Simulation summary

## LaAsS$_{3}$(100) (Pna2$_{1}$), outermost layer S (out of AsS), subsurface As (out of AsS), La, S, S, S, S, La, AsS, AsS and La
r2SCAN results
calculated surface electronic gap: 1.39 eV

## DyOs$_{2}$Si$_{2}$(101) (I4/mmm), outermost layer a half-occupied layer of Dy, subsurface Os
r2SCAN results
surface formation energy: 2.63 J/m²

## K$_{2}$(OH)Br (P2$_{1}$/m), Se$_\text{Br}$, at the chemical potential limit most favorable to the defect
r²SCAN with HSE06 band edges results
E$_{form}$ at the VBM (q = +3): -1.76 eV
E$_{form}$ at the VBM (q = +2): -1.31 eV
E$_{form}$ at the VBM (q = +1): 0.03 eV
E$_{form}$ at the VBM (q = 0): 0.98 eV
E$_{form}$ at the VBM (q = -1): 3.43 eV

## BaIn$_{2}$P$_{2}$(10$\bar{1}$1) (P6$_{3}$/mmc), outermost layer a half-occupied layer of BaIn$_{2}$, subsurface In
r²SCAN+rVV10 results
surface formation energy: 0.89 J/m²

## Ba4InIr3O12 (C2/m), (20-1) surface, ending in half a plane of In over Ba
r2SCAN results
WF: 3.70 eV

## hafnium zirconate (Pc), W$_\text{Hf}$–H$_\text{i}$ complex, ordered alloy phase
HSE06 results
remark: some electrons of W_Hf–H_i(-5) may be the host's own; W_Hf–H_i(-5) may not be converged; the host may rearrange around W_Hf–H_i(-5)
net spin moment at charge -5: 0 μB

## MgPt$_{5}$P(101) (P4/mmm), outermost layer a half-occupied layer of Pt, subsurface Pt and Pt
r2SCAN results
vertical relaxation of surface platinum (negative towards the centre of the slab): -0.25 Å

## Sc$_{3}$C$_{4}$(100) (P4/mnc), outermost layer Sc (out of Sc$_{3}$C$_{3}$), subsurface C (out of ScC$_{3}$), 2 Sc, ScC$_{2}$ (out of ScC$_{3}$), 2 C, Sc$_{2}$C$_{3}$ (out of Sc$_{3}$C$_{3}$), Sc$_{3}$C$_{4}$ and Sc$_{3}$C$_{3}$
r2SCAN results
surface formation energy: 1.63 J/m²

## CdInSbS(10$\bar{1}$1) (R3m), outermost layer a half-occupied layer of Cd, subsurface Sb and, on the other side, outermost layer a half-occupied layer of Cd, subsurface S
r²SCAN+rVV10 results
surface energy averaged over both terminations: 0.68 J/m²
mean surface stress (f$_{xx}$ + f$_{yy}$)/2 (tension positive): -0.3 N/m

## YCrS$_{3}$(010) (Pnma), outermost layer a half-occupied layer of Cr, subsurface S
r2SCAN results
sphere-integrated magnetic moment of the topmost chromium atoms: 2.56 μB

## RuAsTe (P2$_{1}$/c), I$_\text{Te}$
HSE06 results
remark: further charges may be stable
(1+/0) donor level above the valence band: 1.62 eV
(1+/0) donor level below the conduction band: 0.02 eV

## Dy$_{2}$OS$_{2}$ (P2$_{1}$/c), Cl$_\text{S}$, 4e site (0.18, 0.63, 0.58)
HSE06 results
remark: 4f levels left out
(1+/0) donor level above the valence band: 3.45 eV
(1+/0) donor level below the conduction band: 0.09 eV

## ZB indium monoarsenide, V$_\text{In}$, at the chemical potential limit most favorable to the defect
r²SCAN+rVV10 with HSE06 band edges results
formation energy with the Fermi level at midgap: 2.32 eV

## Yb$_{2}$Sn(0001) (P6$_{3}$/mmc), outermost layer Yb, subsurface YbSn
r2SCAN results
WF: 2.25 eV

## VRuAs(311) (F$\bar{4}$3m), outermost layer Ru, subsurface As, from the bulk band edges
r2SCAN results
ionization potential: 4.30 eV

## ThPS (P4/nmm), (100) surface, ending in ThPS over ThPS
r2SCAN results
WF: 4.20 eV

## chalcopyrite-type zinc germanium diphosphide, V$_\text{Ge}$, at the chemical potential limit most favorable to the defect
r²SCAN with HSE06 band edges results
remark: further charges may be stable
formation energy with the Fermi level at midgap: 1.98 eV

## Er$_{5}$NiPb$_{3}$(10$\bar{1}$1) (P6$_{3}$/mcm), outermost layer a half-occupied layer of Er$_{2}$Ni, subsurface Pb
r2SCAN results
WF: 3.38 eV

## AgInTeS (I$\bar{4}$2d), random solid solution
r²SCAN+rVV10 results
alloy mixing energy E$_{mix}$: 21.9 meV/atom
regular solution parameter Ω: 0.175 eV per shared site
ρ: 5.59 g/cc
relative excess volume V^E/V$_{Vegard}$: -0.8 %

## Sr2ZnPdO5 (Cmc21), Zn vacancy
DD-RSH-CAM results
(2+/1+) double donor level above the valence band: 0.75 eV
(2+/1+) double donor level below the conduction band: 2.19 eV
(1+/0) donor level above the valence band: 1.12 eV
(1+/0) donor level below the conduction band: 1.82 eV
(0/1-) acceptor level above the valence band: 1.59 eV
(0/1-) acceptor level below the conduction band: 1.36 eV

## wurtzite cadmium(II) selenide (P6$_{3}$mc), Cr$_\text{Cd}$
r²SCAN+rVV10 with HSE06 band edges results
(2+/1+) double donor level above the valence band: 0.11 eV
(2+/1+) double donor level below the conduction band: 1.48 eV
(1+/0) donor level above the valence band: 0.73 eV
(1+/0) donor level below the conduction band: 0.85 eV
lab value: CdSe (P63mc): defect level above the valence band 0.64 eV (for Cr, single donor (0/+)), defect level above the valence band 0.64 eV (for Cr, donor (0/+), substitutional on cation site); CdSe (phase not stated): defect level below the conduction band 1.25 eV (for Cr, 80 K, deep donor, ionization of Cr2+), defect level below the conduction band 1.25 eV (for Cr, 80 K, deep donor, Cr2+(d4) ionisation)

## α-gallium mononitride, Al$_\text{Ga}$–Si$_\text{Ga}$ complex
r2SCAN results
minimum computed energy of the pair at 4.5 Å relative to the pair at its shortest separation (total charge +1): -0.04 eV

## AgCu$_{2}$SbS$_{4}$ (I$\bar{4}$2m), V$_\text{Cu}$, at the chemical potential limit most favorable to the defect
r²SCAN with HSE06 band edges results
E$_{form}$ at the VBM (q = 0): 0.67 eV
E$_{form}$ at the VBM (q = -1): 0.69 eV

## monoclinic hafnium(IV) oxide, Al$_\text{Hf}$–Ba$_\text{Hf}$ complex
PBE0 results
remark: the host may rearrange around Al_Hf–Ba_Hf(-1)
metastable (1-/2-) double acceptor level above the valence band: 2.70 eV

## alpha-aluminum(III) oxide (R$\bar{3}$c), H$_\text{i}$–O$_\text{i}$ complex
HSE06 results
metastable (1+/0) donor level above the valence band: 3.69 eV
metastable (1+/0) donor level below the conduction band: 4.41 eV
metastable (0/1-) acceptor level above the valence band: 3.37 eV
metastable (0/1-) acceptor level below the conduction band: 4.74 eV
metastable (1-/2-) double acceptor level above the valence band: 7.89 eV
metastable (1-/2-) double acceptor level below the conduction band: 0.22 eV

## Ba$_{2}$Mg$_{3}$F$_{10}$ (C2/m), V$_\text{Ba}$, Wyckoff 4i, at 0.11 0 0.72 in direct coordinates
r²SCAN with HSE06 band edges results
remark: further charges may be stable
(1-/2-) double acceptor level above the valence band: 2.98 eV
(1-/2-) double acceptor level below the conduction band: 6.51 eV

## B2 ErZn (Pm$\bar{3}$m), V$_\text{Zn}^{0}$, zinc chemical potential at its upper limit
r2SCAN results
unrelaxed formation energy E$_{f}$: 1.50 eV

## Cu$_{2}$Cd$_{0.5}$Co$_{0.5}$SnS$_{4}$ (I$\bar{4}$2m), random solid solution
r2SCAN results
average magnitude of the local Co spin moment (atomic spheres): 2.26 μB

## TiSnO$_{4}$ (Cm), Al$_\text{Sn}$, site at 0.68 0 0.15, multiplicity 2, Wyckoff letter a
r²SCAN with HSE06 band edges results
(0/1-) acceptor level above the valence band: 0.58 eV
(0/1-) acceptor level below the conduction band: 3.09 eV

## LiMg4Os2H13 (P63/mmc), Mg on Os's site
r²SCAN with HSE06 band edges results
(2+/0) transition level above the valence band: 2.50 eV
(2+/0) transition level below the conduction band: 2.09 eV

## MnP-type NiSi (Pnma), (100) surface, ending in Si over 2 Ni
r2SCAN results
surface formation energy: 2.35 J/m²

## AgCuGa$_{2}$O$_{4}$ (P$\bar{6}$m2), Si$_\text{Ga}$
HSE06 results
(1+/0) donor level above the valence band: 1.58 eV
(1+/0) donor level below the conduction band: 0.06 eV